Sc(MeCp)2 adsorbed on Sc/Si-terminated ScSi(010) (axes c < a < b) | optB88-vdW//rev-vdW-DF2 (remark: the same calculation in rev-vdW-DF2 missed its lab check) | formation energy (reference species: Sc(s), CH₄(g), H₂(g)): 8.30 eV
Mo(CO)3 adsorbed on Si-terminated Mo3Si(110) | rev-vdW-DF2 (remark: this method missed its lab check) | E_form using solid Mo and CH₄, H₂O and H₂ gases as references: 3.93 eV
Ni(CO) adspecies on the Si termination of NiSi₂(111) | optB88-vdW//rev-vdW-DF2 (remark: the same calculation in rev-vdW-DF2 missed its lab check) | E_form using solid Ni and CH₄, H₂O and H₂ gases as references: 0.89 eV
incoming B atom adsorbed on Mo(110) with 10.7 F per nm² already on the surface, 1.12 nm² surface supercell | r2SCAN+rVV10//rev-vdW-DF2 (remark: the same calculation in rev-vdW-DF2 missed its lab check on clean surfaces; the layer has a lower arrangement that the search missed) | reaction energy of formation from gaseous BH₃ and gaseous H₂: -0.81 eV | change in adsorbate binding energy from the clean surface (positive = weakened, negative = strengthened): 0.26 eV
interstitial O₂ molecule in amorphous In-Ga-Zn oxide (In:Ga:Zn = 4:1:1), for EF at the CB minimum and a reservoir of O₂ gas, at the edge of a void where it settles at charge 0 as triplet O₂ with a 2.33 Å O–Zn bond, the remaining O having zero metal coordination | HISS (remark: a learned potential made the glass; not checked against measurements, and a related check on crystals missed; without dispersion; one site in one model) | defect formation energy, q = 0: 0.92 eV | defect formation energy, q = -1: 0.14 eV | defect formation energy, q = -2: -0.68 eV
self-trapped-hole peroxide center with net charge +2 in amorphous In-Ga mixed oxide ([In]:[Ga] = 1:2), within a few Å of an O site at the valence band maximum, originally coordinated to three Ga atoms at 1.85, 1.89 and 1.92 Å, Fermi level at the CBM, referenced to the defect-free film | HSE06 (remark: a learned potential made the glass; not checked against measurements, and a related check on crystals missed; one site in one model) | defect formation energy, q = +2: 3.51 eV
MoF adsorbate on a Mo/Si-terminated (110) slab of tetragonal MoSi₂ | optB88-vdW//rev-vdW-DF2 (remark: the same calculation in rev-vdW-DF2 missed its lab check) | formation energy (reference species: Mo(s), HF(g), H₂(g)): -0.14 eV
cyclo-C(CH₃)CH₂CH₂CH₂CH₂ adsorbed on Ir(111) | optB88-vdW//rev-vdW-DF2 (remark: the same calculation in rev-vdW-DF2 missed its lab check) | reaction energy of formation from gaseous CH₄ and gaseous H₂: 3.73 eV
Ti(cyclo[CCHCHCHCH])(N(CH3)2)3 adsorbed on Al-terminated Al3Ti(110) | r2SCAN+rVV10//rev-vdW-DF2 (remark: the same calculation in rev-vdW-DF2 missed its lab check) | E_form using solid Ti and CH₄, NH₃ and H₂ gases as references: 9.72 eV
Co(cyclo[CCHCHCHCH]) adsorbed on Co/Si-terminated CoSi(100) | optB88-vdW//rev-vdW-DF2 (remark: the same calculation in rev-vdW-DF2 missed its lab check) | formation energy (reference species: Co(s), CH₄(g), H₂(g)): 5.16 eV
Cl_O in amorphous Ga-Zn oxide (Ga:Zn = 1:1), at an O site with original bond lengths of 1.84 and 1.89 Å (Ga–O) and 1.91 Å (Zn–O), EF at the CBM, relative to ½Cl₂ and ½O₂ | r²SCAN (remark: a learned potential made the glass; not checked against measurements; one site in one model; in a larger cell the conduction band may take its electrons; includes a lasting rearrangement of the glass) | defect formation energy, q = -1: 2.45 eV
V_Si near the Si₄O₅N₂/Si(001) interface, at a depth of 8.9 Å in the Si from interface 2, site bound to 4 Si, Fermi energy at the Si valence band edge, Si as reference state | HSE06 (remark: one site in one model; a nearby site is lower; a lower state of another sort isn't counted; not checked against measurements) | formation energy (q = +1): 4.14 eV | formation energy (q = -1): 4.93 eV
interstitial H near the interface of HfO2/SiO2 on Si(110), 1.7 Å into the amorphous SiO2 from interface 4, the lower (110) face of Si against SiO2, bonded to 1 O at charge +1, bonded to 2 Hf at charge -1, Fermi level at the VBM of Si, against H2 molecules | r²SCAN (remark: one site in one model; its depth differs with its charge; not checked against measurements) | formation energy (q = -1): 1.83 eV
NiCp adsorbed on Al/Ni-terminated NiAl(110) precovered with 2.4 Ni(Cp) per nm², 1.64 nm² surface supercell | rev-vdW-DF2 (remark: this method missed its lab check on clean surfaces) | formation energy (reference species: Ni(s), CH₄(g), H₂(g)): 5.67 eV
single F-for-O substitution in an amorphous oxide with cation composition In:Ga:Zn = 1:1:4, O site whose first shell was Zn at 1.94, 1.99, 2.01 and 2.02 Å, electron chemical potential at the CBM, atomic chemical potentials set by ½F₂ and ½O₂ | HSE06 (relaxed in HSE06) (remark: a learned potential made the glass; not checked against measurements; one site in one model; may include the glass's own relaxation) | defect formation energy, q = +1: -0.78 eV
CH₃CH₂CH₂CH adspecies on the Si termination of NbSi₂(101̄2) | optB88-vdW//rev-vdW-DF2 (remark: the same calculation in rev-vdW-DF2 missed its lab check) | reaction energy of formation from gaseous CH₄ and gaseous H₂: 2.16 eV